Be2Cu4SnGeS8 (space group C2) / mTASK / calculated bandgap energy 1.45 eV
CuPtF₆ (space group No. 2), chromium-for-platinum substitution, 1 in 6 / mBEEF / M_tot per cell 8 μB / max. atomic spin moment m_s 2.036 μB
BaCdOPo (space group P63mc), (11-20) surface, 4.5 Å film / r2SCAN / calculated bandgap energy 2.39 eV
BaLaNiBiO₆ (space group No. 8), neutral barium vacancy, 40-atom cell, from the pure elements / r2SCAN+SOC / formation energy E_f 7.52 eV
MgPb₃S₂Se₂ (space group No. 166) / r2SCAN / enthalpy of formation -0.86 eV atom⁻¹
ordered In₀.₂Ga₀.₈As (space group No. 8), (010) slab, 6.1 Å film / HSE12s / calculated direct band gap 1.308 eV; vs experimental value: In0.2Ga0.8As (alloy, F-43m): band gap 1.13 eV (film, 300 K, direct, epitaxial single crystal on (100) GaAs, n = 1e17 to 1e18 cm-3, electroreflectance)
NaO2Cl (space group C2/c), (010) surface, 12.9 Å film / PBEsol / ionization energy 4.33 eV
MoMn₂Ga (space group No. 225) / PBEsol+DMFT / calculated bandgap energy 0.00 eV
Y5ScPt6 (space group C2/m), neutral Pt vacancy (next to 6 Pt, 1 Sc and 7 Y), 24-atom cell, from the pure elements / PBEsol / formation energy E_f 2.05 eV
TaRu₂In (space group No. 225) / r2SCAN / enthalpy of formation -0.42 eV atom⁻¹
Mg₂LaInSi (space group No. 107) / r2SCAN / a-axis length 4.460 angstrom / lattice parameter c 12.02 angstrom
Ti₅C₄O (space group No. 71) / LDA (remark: doubtful: it includes the strain energy of another functional's geometry) / enthalpy of formation -1.39 eV atom⁻¹
LaAuIn5 (space group P4/mmm), neutral In-on-La antisite, 28-atom cell, from the pure elements / PET-OMat-S (machine-learned potential) / formation energy E_f 2.56 eV
Ti6IrGe2 (space group P-62m), neutral Ge-on-Ti antisite (14-fold site), 27-atom cell / r2SCAN / near-Fermi-level density of states (DOS, window half-width ≈ 0.4 eV) 0.866 states/eV per atom
YCuO₃ (space group No. 62), (100) slab, 12.4 Å film / HSE12 / ionization energy 7.09 eV
δ-TiCu (space group No. 123) / PBEsol / single-crystal elastic constant C33 204.1 GPa / single-crystal elastic constant C44 90.08 GPa / Poisson's ratio (Voigt–Reuss–Hill average) 0.388; vs experimental value: TiCu (amorphous): Poisson's ratio 0.36 (293 K)